Crystal  Method  Result
Mg-MOF-74 with Ni substituted at 1 of the six metal sites and H on the linker rings  Ours   (PBE-D4)  binding energy of PH3 96.8 kJ mol⁻¹; ρ 0.947 g/cc; maximum cavity diameter 11.4 Å; diameter of the largest sphere that can pass through the pores 11 Å
Mg-MOF-74 with Ni substituted at 1 of the six metal sites and F on the linker rings  r2SCAN-D4  binding energy of PH3 95.1 kJ mol⁻¹; binding energy of CO2 53.5 kJ mol⁻¹; maximum cavity diameter 11.1 Å; diameter of the largest sphere that can pass through the pores 9.7 Å
Cd-MOF-74 with Mg substituted at 3 of the six metal sites and F on the linker rings  r2SCAN-D4  binding energy of PH3 79.4 kJ mol⁻¹; ρ 1.32 g/cc; diameter of the largest sphere that can pass through the pores 10 Å